Computed values

V4Li2O11(0 1 0) surface in C2/m
functional: r²SCAN+U+rVV10
surface energy per unit area: 0.45 J/m²

Ti2CuAu2 in I4/mmm
functional: r²SCAN
remark: with spin-orbit coupling
E_hull (compound itself excluded from the hull): 54 meV atom⁻¹

La2N3H3 in C2/m
functional: r²SCAN
enthalpy of formation: -0.98 eV atom⁻¹

CsAgHfSe3 in P21/m
functional: QSGW
minimum direct band gap (QSGW): 2.08 eV

Cr3Al2CuS8 in R3m
functional: r²SCAN
shear modulus: 50 GPa
modulus of elasticity in tension: 128 GPa

CeSc3In4B8O24 in R-3
functional: HSE06
cell volume per atom: 10.7 Å3/atom

Lu7GeNb7WO32 in P2
functional: r²SCAN
calculated density: 7.67 g/cm³
cohesion energy: 6.93 eV atom⁻¹

Al2Cu3Sr in Pnma
functional: r²SCAN
cell volume per atom: 17.9 Å3/atom